First-principles data

Compound	Theory	Remark	Result
P63/mcm Sc5Si3(10-10) on Ia-3 La2O3(110)	r2SCAN+rVV10	this method failed a lab check: work of separation	work per unit area to separate the interface into two free surfaces 1.83 J/m²
Pnma TiB(001) on Fm-3m Al(100), fit 2	r2SCAN+rVV10	-	work per unit area to separate the interface into two free surfaces 3.32 J/m²; minimum interfacial distance 2.19 Å; contact potential difference Φ(TiB) − Φ(Al) -0.684 eV
tetragonal HfO2 (101)/6H SiC (0001)B stack	r2SCAN+rVV10	-	work per unit area to separate the interface into two free surfaces 2.28 J/m²; minimum interfacial distance 1.48 Å; dipole-induced potential shift at the interface -0.984 eV
Fm-3m Pd(110) on Pnma Sb2S3(100)	r2SCAN+rVV10	this method failed a lab check: work of separation	work per unit area to separate the interface into two free surfaces 2.26 J/m²
MoO3 (100)/cubic CdS (100) stack	r2SCAN+rVV10	-	work per unit area to separate the interface into two free surfaces 0.285 J/m²; minimum interfacial distance 2.49 Å; dipole-induced potential shift at the interface 1.36 eV
AgI (110)/CuInS2 (110) stack, fit 2	r2SCAN+rVV10	-	work per unit area to separate the interface into two free surfaces 0.358 J/m²; minimum interfacial distance 2.43 Å; dipole-induced potential shift at the interface 0.0732 eV
TiRe (110)/YPt2 (110) stack	r2SCAN+rVV10	-	work per unit area to separate the interface into two free surfaces 4.22 J/m²; minimum interfacial distance 2.43 Å; contact potential difference Φ(TiRe) − Φ(YPt2) 0.333 eV
Fddd Ag2SeO4(001) on Pn-3m Cu2O(111)	r2SCAN+rVV10	-	work per unit area to separate the interface into two free surfaces 1.33 J/m²; minimum interfacial distance 1.87 Å; dipole-induced potential shift at the interface 0.485 eV